First-principles data

| Formula | System | Functional | Remark | Result |
|---|---|---|---|---|
| H$_{2}$(ads) → 2 H(ads) on Ir(111) with 23.3 preadsorbed B atoms per nm² | 1.03 nm² cell | rev-vdW-DF2 | not checked against measurements; the search may have missed a lower arrangement of the layer | reaction energy for separately adsorbed reactants and products -1.42 eV |
| acac* → CH$_{3}$CCHC(CH$_{3}$)O* + O* on Al/Sc-terminated Al$_{3}$Sc(111) | acac: acetylacetonate | RPBE//rev-vdW-DF2 | not checked against measurements | reaction energy for separately adsorbed reactants and products -1.32 eV |
| dissociation of adsorbed SiCl$_{3}$F into SiCl$_{3}$* and F* on Si-terminated TaSi$_{2}$(10$\bar{1}$2) | - | rev-vdW-DF2 | not checked against measurements | reaction energy for separately adsorbed reactants and products -0.46 eV |
| CH$_{3}$N(CH$_{2}$)NH$_{2}$* → CH$_{2}$N(CH$_{2}$)NH$_{2}$* + H* on Cu(111) | - | optB88-vdW//rev-vdW-DF2 | not checked against measurements | reaction energy for separately adsorbed reactants and products 0.51 eV |
| CH$_{2}$NH(ads) → CH$_{2}$(ads) + NH(ads) on mixed-terminated (Al/Ni) NiAl(110) | - | rev-vdW-DF2 | not checked against measurements | reaction energy for separately adsorbed reactants and products -0.06 eV |
| Si$_{0.5}$Ge$_{0.5}$(100)-(2×1), with one H on each dimer atom | etch step (*Ge)(*GeH)(*Si)SiH + H(g) → (*Ge)(*Si)SiH2 + *GeH• (H• breaking the Si-Ge dimer bond, from the Si side), at a site where one Si atom starts bonded to H at 1.49, Si at 2.36, Ge at 2.40, Ge at 2.45 Å, 1.22 nm² cell | r²SCAN+rVV10 | not checked against measurements; one random arrangement of the alloy | reaction energy relative to the separated reactants -1.48 eV |
| amorphous SiCN:H with a hydrogen content of 21 at.% (simulation cell Si$_{46}$N$_{32}$C$_{26}$H$_{28}$) | reaction Si-N + H2O → Si-OH + H-N of one molecule with one Si-N bond, at one 1.79 Å bond picked as typical, with the attacked Si bonded to 4 N, and the leaving N to 3 Si at angles of 115° and 124° to the bond | PBE0-D3(BJ) on r²SCAN+rVV10 geometries | the same calculation in r2SCAN+rVV10 missed its lab check on reaction energies; the glass is a bond-switching model; this glass's gap and easiest reactions may be those of defects | energy of reaction from the separated gas molecule and glass, negative when energetically favored 1.33 eV |
| the reaction CHC* → CH* + C* on Si-terminated IrSi(011) (axes b < a < c) | - | optB88-vdW//rev-vdW-DF2 | not checked against measurements | reaction energy for separately adsorbed reactants and products 1.56 eV |
| clean C54-TiSi$_{2}$(001) | reaction Hf(NEtMe)4 → Hf(NEtMe)3* + NEtMe* (with further changes of bonds; Hf(NEtMe)4 = tetrakis(ethylmethylamido)hafnium), 1.57 nm² cell | RPBE//r²SCAN+rVV10 | not checked against measurements; its electronic state is in doubt; other bonds change too; the slab has a lower form | ΔE, separated reactants → adsorbed products 0.29 eV |
| AlH$_{3}$–N(CH$_{3}$)$_{3}$ bond cleavage in adsorbed AlH$_{3}$(N(CH$_{3}$)$_{3}$), leaving AlH$_{3}$* and N(CH$_{3}$)$_{3}$*, on the Al/Ir-terminated (110) surface of IrAl | - | optB88-vdW//rev-vdW-DF2 | this method puts whole depositions too far uphill; a bond is so stretched that an adsorbate may be little more than its pieces | reaction energy for separately adsorbed reactants and products 0.21 eV |
| Ru(C$_{2}$H$_{5}$)Cl(CO)$_{3}$(a) → RuCl(CO)$_{3}$(a) + C$_{2}$H$_{5}$(a) at the Al-terminated RuAl(100) surface | - | optB88-vdW//rev-vdW-DF2 | this method puts whole depositions too far uphill | reaction energy for separately adsorbed reactants and products -0.74 eV |
| reaction Hdmap* → dmap* + H* on Al-terminated θ-CuAl2(001) | Hdmap: 1-dimethylamino-2-propanol, dmap: 1-dimethylamino-2-propoxide | r²SCAN+rVV10//rev-vdW-DF2 | not checked against measurements | reaction energy for separately adsorbed reactants and products -1.42 eV |
| the reaction MoOCl4* → MoOCl3* + Cl* on Si-terminated tetragonal MoSi2(112) | - | optB88-vdW//rev-vdW-DF2 | this method puts whole depositions too far uphill; the surface itself rearranges | reaction energy for separately adsorbed reactants and products -1.27 eV |
| the reaction HCN* → CN* + H* on Al-terminated Al3Ta(110) | - | RPBE//rev-vdW-DF2 | not checked against measurements | reaction energy for separately adsorbed reactants and products 0.37 eV |
| surface reaction Ti(NH)Cl$_{3}$_ads → Ti(NH)Cl$_{2}$_ads + Cl_ads on TiN(100), N/Ti termination | - | optB88-vdW//rev-vdW-DF2 | this method puts whole depositions too far uphill | reaction energy for separately adsorbed reactants and products 0.59 eV |
| amorphous Ta$_{2}$O$_{5}$ film surface with an areal OH density of 4.7/nm² | reaction MoCl5 → MoCl4* + Cl* at a full inhibitor layer of ethanol (bound by EtOH + OH* → C2H5O* + H2O; 4.7 per nm²), 1.27 nm² cell | HSE06-D3(BJ)//r²SCAN+rVV10 | not checked against measurements; in the adsorbed product the ligand only bridges to the surface; one patch of a glass that a learned potential made; the slab has a lower form | ΔE, separated reactants → adsorbed products -0.34 eV |